Formula  Space group  System  Functional  Remark  γ_surf [J/m^2]
(0 0 1) Rh2In5 surface  C2/m  t_film = 14.3 Å  HSE06  doubtful: it includes the strain energy of another functional's geometry  1.0
(10-10) Fe2Co surface  P-3m1  t_film = 6.9 Å  r2SCAN  -  2.9